Computed values

DFT-r2SCAN predicts that Ga2SiS (I-42d) (+2% uniaxial strain along [100], other dimensions held) has an avg. NN distance rNN of 2.405 Å, a minimum distance from S to its nearest neighbors of 2.458 Å and a distance from sulfur to the furthest atom in its first coordination sphere of 2.468 Å.
r²SCAN+D3(BJ) gives Hf2GeS4Se2 (Cm, monoclinic) (lattice parameters set to Hf2ZrS4Se2 values) an avg. NN distance rNN of 2.414 Å and an avg. NN distance at the Ge site (6 neighbors) of 2.551 Å.
DFT-PBEsol predicts that TaGdO4 (P2/c, monoclinic) (+2% biaxial (001) strain at constant perpendicular cell length) has an avg. NN distance rNN of 1.994 Å, a minimum distance from Gd to its nearest neighbors of 2.311 Å and a distance from gadolinium to the furthest atom in its first coordination sphere of 2.624 Å.
r²SCAN+rVV10 predicts that PdSiS3 (C2/m) (-2.25% uniaxial strain along [010], other dimensions held) has an avg. NN distance rNN of 2.174 Å, a minimum distance from Si to its nearest neighbors of 2.135 Å and a distance from silicon to the furthest atom in its first coordination sphere of 2.140 Å.
DFT-r2SCAN predicts that Ga2SrO4 (C2, monoclinic) (lattice parameters set to SrAl2O4 values) has an avg. NN distance rNN of 1.913 Å and an avg. NN distance at the Ga site (4 neighbors) of 1.829 Å.
DFT-r2SCAN predicts that SnPt3Sr2 (R-3m, rhombohedral) (lattice parameters set to Sr2Rh3Sn values) has an avg. NN distance rNN of 2.853 Å and an avg. NN distance at the Pt site (12 neighbors) of 3.040 Å.
DFT-PBEsol gives LuAsO4 (P2/c) (on the lattice of LuVO4) an avg. NN distance rNN of 1.805 Å and an avg. NN distance at the As site (4 neighbors) of 1.738 Å.
DFT-r2SCAN predicts that Zn2Pd3Hf (P4/mmm, tetragonal) (lattice parameters set to NbPd3Zn2 values) has an avg. NN distance rNN of 2.662 Å and an avg. NN distance at the Hf site (12 neighbors) of 2.860 Å.